Simulation summary

We ran r2SCAN+rVV10 on Nb2SeO6 in No. 5 (nonmagnetic calculation) and found that its formation enthalpy is -2.3 eV per atom.
We ran DFT-r2SCAN on the (01-12) surface plane of scandia in No. 167 and found that its surface energy γ is 1.4 J m-2.